Simulation summary

DFT (PBEsol) predicts that NbPd (Pmma) has a mass density of 10.48 g/cm3, a mean nearest-neighbour (NN) spacing of 2.774 Å, a lattice parameter a of 4.553 Å, a unit cell dimension b of 2.777 Å, a cell length c of 4.998 Å and a Nb-site bond length averaged over the 12 nearest neighbours of 2.822 Å.
In experiments on unstrained W (body-centered cubic, Im-3m), the resistivity is 5.5 μΩ cm. r2SCAN meta-GGA predicts that W (No. 229) (+2.25% uniaxial strain along [110], other dimensions held) has an intrinsic resistivity at 300 K of 5.6 micro-ohm cm.
DFT (PBEsol) predicts that Gd3TiO (No. 115) (on the lattice of Gd3ZrO) (remark: doubtful) has a magnetization M of 0.00 μB per atom.
DFT-LDA predicts that BaZnIn3 (No. 107) has a formation energy from the elements of -0.42 eV/atom.
r2SCAN meta-GGA gives NbWRu6Si4 (I4/mmm) (-1% uniaxial strain along [001]) a lowest Γ-point phonon frequency excluding acoustic modes (imaginary reported as negative) of 50.75 1/cm.
HISS gives K6Ag2IBr3 (No. 5) a volume per atom of 40.6 Å³ per atom.
DFT (PBEsol) predicts that In4AsPBi2 (I-4) (+1.5% biaxial strain in the (001) plane) has an E_strain of 2.497 meV atom⁻¹ and an average in-plane stress (σ_xx + σ_yy)/2 (tensile > 0) of 0.825 GPa.
HSE06 hybrid DFT predicts that Ni2AuGa (No. 123) (-1.2% biaxial strain in the (001) plane) has a volume per atom of 12.8 Å³ per atom.
r2SCAN meta-GGA gives Mg3ZnGe4O12 (No. 5) a mass density of 4.721 g/cm3, a mean nearest-neighbour (NN) spacing of 1.800 Å, a lattice parameter a of 9.623 Å, a unit cell dimension b of 8.944 Å, a cell length c of 5.165 Å and a conventional unit cell angle β of 100.7 °.
optB88-vdW gives BaMg3Se4 (No. 194) a calculated energy gap of 1.49 eV.
r2SCAN meta-GGA gives InGaAlAs3 (No. 9) (on the lattice of InGaAlP3) an ε_s of 11.4.
vdW-DF-C09 gives BaSr3O3 (No. 160) a formation energy from the elements of -2.42 eV/atom.
DFT (PBEsol) predicts that HfTiCu (No. 107) has a bulk modulus of 133 GPa.
DFT (PBEsol) gives CsKAg2Te2 (No. 164) (on the lattice of CsKNa2Te2) a lowest Γ-point phonon frequency excluding acoustic modes (imaginary reported as negative) of 23.15 1/cm.
DFT (PBEsol) gives RuCd2 (P4/mmm) a G_H of 42.81 GPa, an E_Hill of 113.0 GPa, an elastic stiffness constant C11 of 191.6 GPa, an elastic stiffness constant C12 of 14.66 GPa, an elastic stiffness constant C13 of 88.51 GPa and an elastic stiffness constant C33 of 198.6 GPa.
mBEEF predicts that Ta2WMo2 (No. 107) (remark: doubtful: it includes the strain energy of another functional's geometry) has a formation energy from the elements of -0.17 eV/atom.